r2SCAN on r2SCAN+rVV10 geometries run on aminated m-HfO₂(001) surface with bridging NH₂ and bridging OH coverages of 3.8 and 3.8 nm⁻², respectively, O atom (in C5HF6O2; bonded to C, and to Hf of the surface) of reacted hexafluoroacetylacetone (enol) (split into C5HF6O2 (on Hf) and H (on O)), areal coverage of 0.95 per square nanometer (remark: the surface is metastable, as it has a lower form; other products may be lower) finished: atoms-in-molecules (AIM) charge on O in the ground state = -1.23 e, atoms-in-molecules (AIM) charge on O with the core vacancy present and its charge counted = -0.73 e, core-hole-induced increase in the adsorbate's Bader electron count (overestimates CT) = 0.12
r2SCAN on r2SCAN+rVV10 geometries run on amorphous SiO₂ with a surface fluorine density of 4.1 nm⁻², surface O atom (bonded to 2 Si, and to Mo of the adsorbate; 2.0 Å below the adsorbate-free surface's top heavy atom) beside reacted Mo(NMe2)4 (inserted into a surface Si-O bond), areal coverage of 0.69 per square nanometer (remark: one small patch, and a learned potential made the glass; the surface is metastable, as it has a lower form; other products may be lower) finished: atoms-in-molecules (AIM) charge on O in the ground state = -1.62 e, atoms-in-molecules (AIM) charge on O with the core vacancy present and its charge counted = -0.94 e